Computed values

Q: What does hybrid DFT (HSE06) give for Mg3MoN4 (Pmn21)?
A: The computed direct band gap is 4.408 eV.

Q: What does hybrid DFT (HSE06) give for InAl3N2As2 (P3m1) (+1% biaxial strain in the (11-20) plane, other dimensions held)?
A: The density of states within about 0.2 eV of the Fermi energy is 0.052 states/eV per atom.